DFT results

[r2SCAN+rVV10] CF2 adsorbate on the clean (111) surface of copper, adsorbed as the whole molecule, 1.14 per square nanometre: shortest bond from adsorbate C to surface Cu = 1.99 Å, largest change in C-F bond length on adsorption = 0.038 Å